First-principles data

| Crystal | Space group | Case | Functional | Remark | Phonon frequency f_50 at 50% of the accumulated κph [THz] | MFP at the 50% point of the phonon thermal conductivity accumulation function [nm] |
|---|---|---|---|---|---|---|
| zinc blende aluminum phosphide | #216 | Cr at the Al position, 300 K, defect conc. 1E20/cm3, q = +1, 2 unpaired e⁻, relaxation-time approx., excl. free-carrier scattering | PBEsol (partly with r2SCAN force constants) + T-matrix and Boltzmann transport | the same calculation in r2SCAN missed its lab check on dopants that give free carriers; the defect's scattering is probably a little low; leaves out scattering by the defect's spin or reorientation | 2.2 | 320 |
| 2H-aluminum nitride | - | Ta at the Al position, net charge +1, 1 unpaired e⁻, 1E20 defects/cc, temperature 300 K, relaxation-time approx., free-carrier scattering omitted | r2SCAN + T-matrix and Boltzmann transport | this method missed its lab check on dopants that give free carriers; the defect's scattering is probably a little low; leaves out scattering by the defect's spin or reorientation; the force constants are rough | 7.2 | 44 |
| monoclinic hafnium oxide | - | As at the Hf position, BTE-RTA, T = 300 K, q = +1, n_def = 1e20 cm⁻³, carrier-phonon scattering not included | r2SCAN + T-matrix and Boltzmann transport | this method missed its lab check on dopants that give free carriers; the defect's scattering is probably a little low; the host's anharmonic force constants fit less well than usual | 2.1 | 40 |
| wurtzite zinc oxide | #186 | Ce at the Zn position, BTE-RTA, T = 300 K, q = +2, n_def = 1e20 cm⁻³, carrier-phonon scattering not included | PBEsol (partly with r2SCAN force constants) + T-matrix and Boltzmann transport | the same calculation in r2SCAN missed its lab check on dopants that give free carriers; the defect's scattering is probably a little low | 2.5 | 33 |
| beta-silicon nitride | #176 | S at the N position, N 2c site on the threefold axis, charge state -1, free-carrier scattering neglected, defect concentration 1 × 10²⁰ cm⁻³, 300 K, RTA | HSE06 (partly with r2SCAN force constants) + T-matrix and Boltzmann transport | the same calculation in r2SCAN missed its lab check on dopants that give free carriers; the defect's scattering is probably a little low; this method makes the pure crystal's conductivity far too high | 3.2 | 450 |